According to DD-r²SCAN, a Ni interstitial defect (Ni<sub>i</sub>) in monoclinic hafnium oxide (net magnetization 0 μB (q = +2), 1 μB (q = +1)) (remark: a lower electronic state was found; such values missed their lab check) has a 0 K emission peak width (FWHM) for capture of a CBM electron by the +2 charge state of 0.65 eV.

At the r²SCAN level, Ca on Ga's site next to a vacancy of Ga in β-Ga2O3 [C2/m] (on the Ga site with 4 O neighbours at a mean 1.84 Å and the Ga site with 6 O neighbours at a mean 2.00 Å, net spin 2 μB at charge 0 and 1 μB at charge -1) (remark: the same atoms are lower as another defect; the spin is unsure; such values missed their lab check) shows a 0 K emission peak width (FWHM) for capture of a CBM electron by the 0 charge state of 0.50 eV.

At the r²SCAN level, a Ge–P defect pair (GeSi–PSi) in beta-silicon nitride (net magnetization 1 μB (q = -2), 0 μB (q = -3)) (remark: it has rearranged away from the named sites; one charge is never the lowest (negative U); the pair isn't bound at some charges; such values missed their lab check) shows a full width at half maximum of the emission band at 0 K for hole capture at charge -3 of 0.63 eV.

According to r²SCAN, a N–vacancy defect pair (NO–VO) in α-alumina [R-3c, #167] (net magnetization 1 μB (q = 0), 0 μB (q = -1)) (remark: such values missed their lab check) has a 0 K emission peak width (FWHM) for capture of a CBM electron by the 0 charge state of 0.73 eV and a full width at half maximum of the emission band at 0 K for hole capture at charge -1 of 0.75 eV.